First-principles data

With HSE06 + one-dimensional multiphonon theory, we obtain for an Ir atom occupying a Si lattice site (IrSi) in zinc-blende Si₀.₅Ge₀.₅ (space group No. 216) (ordered-alloy cell, N↑ − N↓ equivalent to 1 μB with defect charge 0 and 0 μB with defect charge -1) (remark: the same atoms are lower as another defect; the spin is unsure; from an extrapolated curve; depends on where the coupling is taken; such values missed their lab check badly, and real capture can be far faster) an electron-capture cross section of the 0 charge state at 300 K, direct multiphonon process of 5e-15 cm², an electron-capture cross section of the 0 charge state at 150 K, direct multiphonon process of 5.5e-15 cm², an electron-capture cross section of the 0 charge state at 450 K, direct multiphonon process of 4.1e-15 cm², an electron capture coefficient Cn at 300 K by direct multiphonon capture, initial charge state 0 of 1e-07 cm³/s and an activation energy of the electron capture cross-section near 300 K, charge state 0 of -0.01 eV.